DFT (LDA) run on Nb4Ta2C3 (C2/m, monoclinic), (110) facet, 8.9 Å thick layer finished: surface energy = 3.39 J/m2
DFT-PBEsol run on ordered Hf0.5Zr0.5O2 (I41/a, tetragonal), (110) facet, 5.4 Å thick layer finished: surface energy = 1.77 J/m2
DFT (LDA) run on InGa2SbAs2 (P3m1), (11-20) surface, 6.3 Å film finished: surface energy = 0.68 J/m2
MEAM (force field) run on CoNi3 (I4/mmm), (100) surface, 6.9 Å film finished: surface energy = 1.94 J/m2
RPBE run on α-PbF2, (001) facet, 15.7 Å thick layer (remark: doubtful: it includes the strain energy of another functional's geometry) finished: surface energy = 0.07 J/m2
rev-vdW-DF2 run on W2Ti (Cmmm, orthorhombic), (010) facet, 13.5 Å thick layer (remark: doubtful: it includes the strain energy of another functional's geometry) finished: surface energy = 2.98 J/m2
PET-MAD-S 1.6 (machine-learned potential) run on HfNF (P-1, triclinic), (001) facet, 15.9 Å thick layer finished: surface energy = 1.34 J/m2
PET-OMAD-S (machine-learned potential) run on ε-CoSi, (001) facet, 6.6 Å thick layer finished: surface energy = 2.20 J/m2
DFT-PBE run on CuAs2 (Pnnm), (100) surface, 11.9 Å film finished: surface energy = 0.77 J/m2
DFT-PBEsol run on ordered SnS0.2Se0.8 (R-3m, rhombohedral), (11-20) facet, 6.3 Å thick layer finished: surface energy = 0.54 J/m2
optB86b-vdW run on cinnabar (HgS), (10-10) facet, 11.9 Å thick layer (remark: doubtful: it includes the strain energy of another functional's geometry) finished: surface energy = 0.57 J/m2
DFT-PBEsol run on Nb2MgO6 (P-421m, tetragonal), (100) facet, 9.5 Å thick layer (remark: doubtful: it includes the strain energy of another functional's geometry) finished: surface energy = 1.06 J/m2
DFT (LDA) run on BeSnAs2 (R3m), (11-20) surface, 5.9 Å film finished: surface energy = 0.83 J/m2
PET-OMat-S (machine-learned potential) run on NiCoSi2 (Pmn21, orthorhombic), (010) facet, 5.1 Å thick layer finished: surface energy = 2.32 J/m2
DFT (r2SCAN) run on TaTiRu2 (P4/mmm), (110) surface, 4.4 Å film (remark: doubtful: it includes the strain energy of another functional's geometry) finished: surface energy = 2.35 J/m2
PET-OMat-S (machine-learned potential) run on BiMgK (P4/nmm, tetragonal), (100) facet, 12.2 Å thick layer finished: surface energy = 0.35 J/m2
DFT-PBE run on Au2O3 (Fdd2, orthorhombic), (010) facet, 9.6 Å thick layer (remark: doubtful: it includes the strain energy of another functional's geometry) finished: surface energy = 1.11 J/m2
RPBE+D3 run on hexagonal CdTe, (10-10) facet, 4.0 Å thick layer (remark: doubtful: it includes the strain energy of another functional's geometry) finished: surface energy = 0.26 J/m2
DFT-PBE run on CuCoV (I4mm, tetragonal), (100) facet, 4.5 Å thick layer finished: surface energy = 2.48 J/m2
Stillinger-Weber (force field) run on zinc-blende GaN, (110) facet, 4.8 Å thick layer finished: surface energy = 2.42 J/m2
DFT-PBE run on IrRh2Sn (I4/mmm), (100) surface, 4.0 Å film (remark: doubtful: it includes the strain energy of another functional's geometry) finished: surface energy = 1.62 J/m2
DFT-PBEsol run on GaSc2N3 (I4/mmm, tetragonal), (110) facet, 8.8 Å thick layer finished: surface energy = 1.12 J/m2
optB88-vdW run on ordered Sc0.4In0.4Al0.2N (Imm2, orthorhombic), (010) facet, 6.8 Å thick layer (remark: doubtful: it includes the strain energy of another functional's geometry) finished: surface energy = 1.09 J/m2
DFT-PBEsol run on CuCrS2 (R3m), (11-20) surface, 5.2 Å film finished: surface energy = 0.78 J/m2
DFT-PBEsol run on B1 KI, (001) facet, 14.0 Å thick layer finished: surface energy = 0.10 J/m2 [measured: surface energy 0.139 J/m² ((001) face, extrapolated to 0 K, cleavage or contact angle)]
DFT-PBEsol run on Mo2C (Pbcn), (010) surface, 12.0 Å film finished: surface energy = 3.37 J/m2
WC run on AgAsO2 (C2), (001) surface, 6.3 Å film (remark: doubtful: it includes the strain energy of another functional's geometry) finished: surface energy = 0.31 J/m2
DFT-PBEsol run on rock-salt CaSe, (001) facet, 11.8 Å thick layer finished: surface energy = 0.43 J/m2
DFT-PBEsol run on Au2Ti (I4/mmm, tetragonal), (001) facet, 12.7 Å thick layer finished: surface energy = 1.96 J/m2
DFT-PBE run on IrO2 (P42/mnm), (001) surface, 6.4 Å film finished: surface energy = 2.23 J/m2
PW91 run on AgCa (Cmcm, orthorhombic), (010) facet, 17.1 Å thick layer (remark: doubtful: it includes the strain energy of another functional's geometry) finished: surface energy = 0.55 J/m2
DFT (r2SCAN) run on Pd4S (P-421c), (100) surface, 10.2 Å film (remark: doubtful: it includes the strain energy of another functional's geometry) finished: surface energy = 1.49 J/m2